Simulation summary

Q: What does PBEsol give for Ni$_2$Nb (space group Cmcm, #63)?
A: The cell volume per atom is 12.8 Å^3/atom.